Relaxed structures from a DFT study of an N dangling bond (backed by three Ga) near the interface of SiO2 on the polar faces of Al0.25Ga0.75N

They can include metastable forms and reference structures, such as a clean host or a free molecule. Learned potentials proposed many of the starting structures, and made any amorphous part.

A reaction's end (Al20Ga59H8N75O73Si33), relaxed in HSE06:
268
Lattice="11.4786 0 0 -0.4415 11.4701 0 0.8757 -0.6175 24.9292" pbc="T T T"
N 2.3 8.833 0.439
N 8.492 7.173 0.476
N 4.622 11.058 0.582
N 9.399 4.152 0.682
N 6.236 4.888 0.737
N 3.292 5.711 0.713
N 0.16 6.441 0.702
N 5.42 7.927 0.681
N 1.032 3.388 0.844
N 10.755 9.559 0.836
N 7.782 10.316 0.839
N 1.881 0.409 0.861
N 10.369 1.129 0.924
N 7.222 1.899 0.863
N 4.131 2.689 0.945
Ga 8.025 5.404 1.24
Ga 10.292 7.708 1.222
Ga 4.092 9.295 1.207
Ga 6.791 0.079 1.342
Ga 3.744 0.842 1.306
Ga 11.152 4.694 1.332
Ga 1.92 7.029 1.259
Ga 7.218 8.506 1.295
Al 1.052 10.06 1.27
Al 0.59 1.649 1.448
Ga 9.009 2.388 1.399
Ga 2.786 3.968 1.417
Al 5.016 6.168 1.366
Al 9.485 10.85 1.426
Ga 5.906 3.166 1.492
N 8.033 5.448 3.228
N 1.97 7.011 3.244
N 10.272 7.718 3.2
N 7.158 8.481 3.243
N 4.105 9.224 3.208
N 1.101 9.98 3.188
N 6.772 0.085 3.291
N 3.726 0.852 3.276
N 0.625 1.641 3.31
N 8.972 2.403 3.34
N 2.806 3.995 3.349
N 11.167 4.688 3.275
N 5.004 6.216 3.266
N 9.443 10.791 3.298
N 5.908 3.203 3.402
Al 5.421 7.986 3.85
Ga 10.781 9.498 3.846
Ga 1.949 0.325 3.861
Ga 10.323 1.121 3.913
Ga 4.12 2.653 3.932
Ga 1.028 3.434 3.931
Ga 9.389 4.208 3.91
Al 6.318 4.974 3.906
Al 3.26 5.747 3.895
Ga 0.162 6.48 3.86
Ga 8.511 7.22 3.879
Al 2.383 8.756 3.868
Ga 7.658 10.271 3.899
Ga 4.572 11.017 3.904
Ga 7.208 1.87 3.954
N 1.937 0.338 5.806
N 10.317 1.11 5.847
N 6.323 4.972 5.8
N 3.231 5.754 5.796
N 0.184 6.45 5.833
N 8.521 7.245 5.83
N 5.413 8.024 5.761
N 2.402 8.737 5.794
N 10.773 9.51 5.793
N 7.189 1.837 5.888
N 4.112 2.647 5.87
N 0.993 3.442 5.861
N 9.439 4.213 5.856
N 7.621 10.307 5.856
N 4.596 11.006 5.868
Ga 8.98 2.395 6.436
Ga 2.778 3.957 6.436
Al 11.181 4.695 6.433
Al 1.926 6.981 6.403
Ga 10.301 7.742 6.439
Al 4.141 9.252 6.43
Ga 1.054 10.03 6.434
Ga 9.429 10.778 6.427
Al 6.763 0.084 6.464
Ga 3.697 0.838 6.459
Ga 0.615 1.62 6.451
Ga 5.894 3.186 6.469
Ga 8.077 5.462 6.497
Ga 5.009 6.246 6.481
Ga 7.173 8.505 6.476
N 11.181 4.664 8.316
N 1.928 6.959 8.306
N 4.177 9.229 8.343
N 6.758 0.105 8.36
N 3.67 0.882 8.413
N 0.647 1.575 8.394
N 8.975 2.382 8.354
N 5.863 3.226 8.422
N 2.808 3.917 8.37
N 8.033 5.441 8.448
N 10.274 7.768 8.385
N 7.132 8.479 8.44
N 1.064 10.091 8.399
N 9.437 10.764 8.363
N 5.059 6.244 8.474
Ga 10.307 1.099 8.947
Al 4.114 2.674 8.917
Ga 0.115 6.46 8.914
Ga 2.381 8.759 8.891
Al 1.953 0.366 9.021
Ga 7.206 1.907 8.998
Ga 1.03 3.388 9.012
Ga 9.413 4.162 8.994
Ga 3.276 5.681 9.007
Ga 7.656 10.28 8.978
Ga 4.56 11.038 9.001
Al 6.318 4.949 9.114
Ga 8.511 7.237 9.081
Al 5.421 8.005 9.128
Ga 10.775 9.534 9.051
N 10.296 1.113 10.849
N 4.083 2.722 10.754
N 0.153 6.485 10.837
N 2.357 8.686 10.827
N 7.251 1.911 10.947
N 9.43 4.102 10.904
N 7.691 10.289 10.894
N 1.988 0.384 10.972
N 0.988 3.306 10.956
N 3.201 5.72 10.99
N 8.532 7.24 11.021
N 10.824 9.576 11.05
N 4.528 11.019 10.989
N 6.311 4.928 11.075
Al 1.873 6.95 11.144
N 5.34 8.076 11.119
Ga 6.791 0.11 11.493
Ga 3.797 0.994 11.463
Al 0.544 1.536 11.527
Al 9.02 2.365 11.523
Ga 11.194 4.669 11.495
Ga 1.171 10.046 11.536
Ga 9.43 10.829 11.513
Ga 5.817 3.078 11.552
Ga 2.744 3.889 11.623
Ga 8.158 5.404 11.637
Al 3.939 9.33 11.632
Ga 10.329 7.735 11.712
Ga 7.216 8.539 11.658
Ga 4.969 6.214 11.774
O 5.073 1.992 13.01
O 11.709 0.942 13.141
H 2.798 3.78 13.146
O 2.692 9.718 13.087
O 9.313 2.131 13.213
O 11.377 5.143 13.23
H 10.539 7.847 13.23
O 6.932 -0.073 13.262
O 8.691 5.252 13.352
O 7.523 8.918 13.424
O 4.971 6.052 13.602
O 9.078 11.04 13.695
Si 10.295 1.078 13.919
Si 7.495 10.409 14.008
Si 10.078 5.233 14.162
Si 5.201 2.27 14.62
O 3.269 7.689 14.637
Si 3.004 9.27 14.667
O 6.371 3.413 14.76
Si 4.136 6.349 14.945
O 4.385 10.042 14.91
O 3.726 2.704 15.126
O 10.163 3.996 15.193
O 2.998 5.215 15.214
O 10.086 6.542 15.151
O 5.609 1.012 15.534
O 10.629 1.453 15.452
O 6.921 10.477 15.53
O 1.154 3.225 15.663
Si 2.686 3.739 15.799
O 1.875 9.543 15.793
Si 5.378 10.916 15.835
O 7.749 5.577 15.875
Si 11.067 2.943 15.978
Si 7.118 4.064 16.051
O 5.044 6.559 16.312
Si 8.943 6.654 16.268
O 8.636 8.25 16.507
O 10.916 9.641 16.633
O 8.137 2.999 16.711
O 5.931 4.257 17.139
Si 0.966 9.383 17.141
Si 9.47 9.377 17.336
O 4.91 10.572 17.334
O 2.969 3.784 17.366
O 10.619 3.042 17.544
Si 5.588 5.753 17.646
O 8.607 10.725 17.615
O 9.461 6.162 17.721
O 1.078 7.929 17.895
Si 9.065 2.953 18.048
O 1.434 10.528 18.21
O 6.916 6.27 18.473
Si 3.128 4.601 18.726
O 4.385 5.627 18.707
O 8.875 1.576 18.844
O 9.875 8.9 18.833
Si 5.382 -0.466 18.89
Si 8.476 0.026 18.943
Si 8.425 5.764 18.9
O 8.572 4.152 19.036
O 1.826 5.534 18.953
O 4.501 0.883 19.096
O 6.907 -0.088 19.17
Si 1.382 7.057 19.256
Si 1.691 -0.387 19.735
O 3.394 3.419 19.782
O 4.451 9.72 19.771
O 2.114 1.158 19.94
O 2.61 7.798 19.994
Si 3.592 1.843 20.053
H 11.526 3.306 20.077
Si 9.959 9.831 20.165
O 11.199 10.853 20.159
O 8.907 6.479 20.261
O 11.576 6.886 20.251
O 8.672 10.783 20.25
Si 3.272 9.092 20.696
H 11.437 3.421 20.807
O 2.146 10.246 20.783
Si 10.182 7.116 21.032
O 10.04 8.707 21.302
O 4.344 1.885 21.478
O 5.791 -0.254 22.089
O 3.639 8.649 22.221
O 10.089 6.457 22.542
Si 5.245 1.161 22.581
O 5.357 4.202 23.219
O 1.562 7.311 23.245
O 6.145 8.635 23.163
O 11.475 4.288 23.29
O 2.76 4.702 23.339
O 6.433 1.944 23.36
O 10.213 1.921 23.378
O 8.781 4.101 23.385
O 7.398 6.256 23.391
O 1.549 0.87 23.505
O 4.678 6.613 23.542
Si 2.708 8.375 23.541
Ga 6.023 10.374 23.522
O 8.208 -0.567 23.574
O 8.733 8.328 23.562
O 10.338 10.345 23.626
O 4.127 0.661 23.723
Ga 7.018 3.717 23.716
Ga 1.2 5.571 23.678
Si 8.955 6.742 23.664
O 2.025 9.861 23.667
Si 10.209 3.463 23.798
Si 4.209 5.078 23.842
Si 6.151 7.234 23.836
Ga 11.282 0.588 23.873
Si 2.724 -0.058 24.032
Si 8.867 9.851 24.001
H 1.935 2.751 24.75
H 11.576 9.041 24.746
H 8.061 1.251 24.768
H 5.101 2.106 24.862

A reaction's end (Al20Ga59H8N75O73Si33), relaxed in HSE06:
268
Lattice="11.4786 0 0 -0.4415 11.4701 0 0.8757 -0.6175 24.9292" pbc="T T T"
N 2.296 8.831 0.423
N 8.489 7.171 0.461
N 4.618 11.056 0.567
N 9.396 4.15 0.667
N 6.233 4.885 0.722
N 3.288 5.709 0.698
N 0.157 6.439 0.687
N 5.417 7.925 0.666
N 1.878 0.407 0.845
N 7.218 1.897 0.847
N 1.028 3.386 0.829
N 10.751 9.557 0.82
N 7.779 10.314 0.824
N 10.366 1.127 0.908
N 4.128 2.687 0.93
Ga 8.022 5.402 1.225
Ga 1.917 7.027 1.244
Ga 10.288 7.707 1.207
Ga 4.088 9.293 1.192
Ga 6.788 0.077 1.326
Ga 3.741 0.84 1.29
Ga 11.149 4.692 1.316
Ga 7.214 8.504 1.28
Al 1.049 10.058 1.255
Al 0.587 1.647 1.433
Ga 9.006 2.386 1.384
Ga 2.782 3.966 1.402
Al 5.013 6.166 1.351
Al 9.482 10.848 1.411
Ga 5.903 3.164 1.476
N 8.029 5.446 3.213
N 1.967 7.009 3.229
N 10.268 7.716 3.185
N 7.154 8.479 3.228
N 4.101 9.222 3.192
N 1.098 9.978 3.172
N 6.769 0.083 3.275
N 3.722 0.85 3.26
N 0.622 1.639 3.295
N 8.969 2.401 3.325
N 2.803 3.993 3.334
N 11.164 4.686 3.26
N 5.001 6.214 3.25
N 9.439 10.789 3.283
N 5.904 3.201 3.386
Ga 1.945 0.322 3.846
Ga 0.159 6.478 3.845
Al 5.418 7.984 3.834
Ga 10.778 9.496 3.83
Ga 10.319 1.118 3.898
Ga 7.204 1.868 3.939
Ga 4.117 2.651 3.917
Ga 1.025 3.432 3.916
Ga 9.386 4.206 3.895
Al 6.314 4.972 3.891
Al 3.257 5.745 3.879
Ga 8.508 7.218 3.863
Al 2.379 8.754 3.853
Ga 7.655 10.269 3.884
Ga 4.569 11.015 3.888
N 5.41 8.022 5.745
N 1.933 0.336 5.79
N 10.314 1.108 5.832
N 0.989 3.44 5.846
N 9.435 4.211 5.84
N 6.32 4.97 5.785
N 3.228 5.753 5.781
N 0.181 6.448 5.818
N 8.518 7.243 5.815
N 2.399 8.735 5.779
N 10.77 9.508 5.778
N 7.618 10.305 5.84
N 7.186 1.835 5.873
N 4.108 2.645 5.855
N 4.593 11.004 5.853
Al 6.76 0.082 6.449
Ga 3.693 0.836 6.444
Ga 0.611 1.618 6.436
Ga 8.977 2.393 6.421
Ga 2.775 3.955 6.42
Al 11.178 4.693 6.418
Al 1.922 6.978 6.387
Ga 10.298 7.74 6.424
Al 4.138 9.25 6.415
Ga 1.051 10.028 6.419
Ga 9.426 10.776 6.412
Ga 5.891 3.184 6.453
Ga 8.074 5.46 6.482
Ga 5.006 6.244 6.466
Ga 7.169 8.503 6.461
N 6.755 0.103 8.344
N 8.972 2.38 8.339
N 11.178 4.662 8.301
N 1.925 6.957 8.29
N 4.174 9.227 8.328
N 9.433 10.762 8.348
N 3.667 0.88 8.398
N 0.644 1.573 8.378
N 5.86 3.224 8.407
N 2.805 3.915 8.355
N 8.03 5.439 8.433
N 10.271 7.766 8.37
N 7.129 8.477 8.425
N 1.061 10.089 8.383
N 5.056 6.242 8.459
Ga 10.304 1.096 8.932
Al 4.111 2.672 8.902
Ga 0.112 6.458 8.899
Ga 2.377 8.757 8.875
Al 1.95 0.364 9.005
Ga 7.202 1.905 8.983
Ga 1.027 3.386 8.996
Ga 9.41 4.16 8.979
Ga 3.273 5.679 8.991
Ga 10.771 9.532 9.036
Ga 7.653 10.277 8.962
Ga 4.556 11.036 8.986
Al 6.315 4.947 9.098
Ga 8.508 7.235 9.066
Al 5.418 8.003 9.113
N 4.08 2.72 10.738
N 10.293 1.111 10.834
N 0.149 6.483 10.822
N 2.353 8.684 10.812
N 7.248 1.909 10.932
N 0.985 3.304 10.941
N 9.427 4.1 10.889
N 7.688 10.287 10.879
N 1.984 0.381 10.957
N 3.198 5.718 10.975
N 8.528 7.237 11.006
N 10.82 9.574 11.034
N 4.525 11.017 10.974
N 6.308 4.926 11.06
Al 1.87 6.948 11.128
N 5.337 8.074 11.104
Ga 3.794 0.992 11.448
Ga 6.788 0.107 11.477
Al 0.541 1.534 11.511
Al 9.017 2.363 11.507
Ga 5.814 3.075 11.537
Ga 11.191 4.667 11.48
Ga 1.168 10.044 11.52
Ga 9.427 10.827 11.498
Ga 2.741 3.887 11.607
Ga 8.155 5.401 11.622
Ga 7.213 8.537 11.642
Al 3.936 9.328 11.617
Ga 10.326 7.732 11.696
Ga 4.966 6.212 11.759
O 5.07 1.99 12.994
O 11.706 0.94 13.125
H 2.795 3.778 13.131
O 2.69 9.716 13.072
O 6.929 -0.075 13.246
O 9.31 2.129 13.198
O 11.374 5.141 13.215
H 10.534 7.845 13.215
O 8.688 5.249 13.337
O 7.521 8.916 13.409
O 4.969 6.049 13.586
O 9.075 11.037 13.68
Si 10.292 1.077 13.904
Si 7.493 10.407 13.992
Si 10.075 5.231 14.147
Si 5.198 2.268 14.605
O 3.266 7.687 14.621
O 6.369 3.41 14.745
Si 3.003 9.267 14.652
Si 4.134 6.346 14.93
O 4.384 10.038 14.895
O 3.724 2.702 15.111
O 10.084 6.54 15.136
O 10.16 3.994 15.178
O 2.996 5.213 15.199
O 10.627 1.45 15.437
O 5.606 1.009 15.518
O 6.92 10.475 15.515
O 1.152 3.223 15.648
Si 2.684 3.736 15.784
O 1.873 9.54 15.778
Si 5.376 10.914 15.82
O 7.747 5.574 15.86
Si 11.065 2.94 15.963
Si 7.116 4.062 16.036
O 5.043 6.557 16.297
Si 8.941 6.651 16.253
O 8.634 8.247 16.493
O 10.914 9.638 16.617
O 8.134 2.997 16.696
O 5.929 4.255 17.123
Si 0.964 9.381 17.126
Si 9.468 9.374 17.321
O 4.909 10.571 17.319
O 2.966 3.782 17.351
O 10.617 3.039 17.529
Si 5.586 5.751 17.631
O 8.606 10.723 17.6
O 9.459 6.159 17.706
O 1.077 7.926 17.88
Si 9.063 2.951 18.033
O 1.431 10.525 18.195
O 6.914 6.267 18.457
Si 3.127 4.599 18.711
O 4.383 5.625 18.691
O 8.872 1.573 18.829
O 9.874 8.898 18.818
Si 5.381 -0.469 18.875
Si 8.474 0.023 18.928
O 1.825 5.531 18.939
Si 8.423 5.761 18.886
O 8.571 4.149 19.021
O 4.5 0.881 19.081
O 6.906 -0.092 19.156
Si 1.38 7.055 19.241
Si 1.689 -0.389 19.72
O 3.393 3.417 19.766
O 4.449 9.717 19.756
O 2.112 1.156 19.923
Si 3.59 1.841 20.038
O 2.607 7.796 19.98
H 11.524 3.309 20.059
O 11.197 10.851 20.145
O 8.905 6.477 20.245
O 11.574 6.884 20.236
Si 9.958 9.829 20.15
O 8.671 10.781 20.236
Si 3.269 9.091 20.681
H 11.444 3.41 20.792
O 2.144 10.246 20.767
Si 10.181 7.113 21.017
O 10.039 8.705 21.287
O 4.341 1.883 21.463
O 5.788 -0.256 22.074
O 3.636 8.648 22.207
O 10.087 6.455 22.527
Si 5.241 1.159 22.566
O 6.142 8.633 23.148
O 5.354 4.2 23.204
O 1.559 7.309 23.23
O 6.43 1.943 23.344
O 11.472 4.286 23.276
O 2.757 4.7 23.325
O 10.209 1.92 23.362
O 8.778 4.099 23.369
O 7.395 6.254 23.375
O 1.546 0.868 23.489
O 4.674 6.611 23.527
O 8.73 8.325 23.547
Si 2.705 8.373 23.526
Ga 6.02 10.371 23.507
O 8.205 -0.569 23.558
Si 8.952 6.74 23.649
O 10.335 10.342 23.61
O 4.123 0.659 23.708
Ga 7.014 3.715 23.7
Ga 1.197 5.569 23.663
O 2.021 9.859 23.652
Si 10.206 3.461 23.782
Si 4.205 5.076 23.826
Si 6.148 7.231 23.82
Ga 11.279 0.586 23.857
Si 2.72 -0.06 24.017
Si 8.864 9.848 23.985
H 1.932 2.749 24.735
H 11.572 9.039 24.731
H 8.058 1.25 24.753
H 5.097 2.104 24.846
